{"formula": "rhombohedral Ag₅Sn", "sg": "R32", "case": "biaxially strained by +3.6% in the (101̄0) plane", "xc": "HSE", "theoretical electronic band gap [eV]": 0.00}
{"formula": "monoclinic AgAuS", "sg": "P2₁/m", "xc": "MN15-L", "theoretical electronic band gap [eV]": 0.34}
{"formula": "tetragonal Mg₅OTe₄", "sg": "I4̄m2", "xc": "GGA-PBEsol", "theoretical electronic band gap [eV]": 2.14}
{"formula": "monoclinic Sr₆Se₃TeS₂", "sg": "C2/m", "case": "in the unit cell of Ba₆Se₃TeS₂", "xc": "HSE", "theoretical electronic band gap [eV]": 3.12}
{"formula": "orthorhombic V₂CSi", "sg": "Pmn2₁", "case": "in the unit cell of Mo₂CSi", "xc": "HSEsol+SOC", "theoretical electronic band gap [eV]": 0.00}
{"formula": "VF5", "sg": "P4/n", "case": "at 1.5 GPa", "xc": "HSE06+D3", "theoretical electronic band gap [eV]": 5.28}
{"formula": "tetragonal Ti₂W", "sg": "I4/mmm", "case": "biaxially strained by -1.5% in the (001) plane", "xc": "r²SCAN", "theoretical electronic band gap [eV]": 0.00}
{"formula": "Sc4TiVNi6", "sg": "C2/m", "case": "at 5 GPa", "xc": "HISS", "theoretical electronic band gap [eV]": 0.00}
{"formula": "AuCu2", "sg": "C2/m", "xc": "r²SCAN", "theoretical electronic band gap [eV]": 0.00}
{"formula": "YZrPtPd", "sg": "F-43m", "xc": "PBEsol+DMFT", "theoretical electronic band gap [eV]": 0.00}
{"formula": "orthorhombic GeO", "sg": "Imm2", "case": "at 2 GPa", "xc": "Hartree-Fock", "theoretical electronic band gap [eV]": 8.73}
{"formula": "Sn5SiN8", "sg": "Pm", "xc": "DD-RSH-CAM", "theoretical electronic band gap [eV]": 2.16}